Calculated properties

Task: estimate the M05 result for PtHf2Se3STe2 (Cm) (+3% biaxial strain parallel to (001), zero out-of-plane strain).
Answer: computed smallest direct gap 2.055 eV

Q: What does DFT (PBEsol) give for indium orthoniobate (P2_12_12)?
A: The lowest optical phonon at the zone centre (negative if imaginary) is 60.38 cm⁻¹, the mean lattice thermal conductivity at 300 K is 2.156 W/(m K) and the mean lattice thermal conductivity at 300 K with a single isotope of each element is 2.157 W/(m K).

Q: What does DFT (PBEsol) give for Mg4IrPdLa2 (Amm2) (remark: without LO-TO splitting)?
A: The top optical phonon is 261 cm⁻¹.

Task: estimate the hybrid DFT (HSE06) result for CuAl2-type In2Cu (I4/mcm) (+3% shear strain between [001] and [100]).
Answer: computed band gap 0.00 eV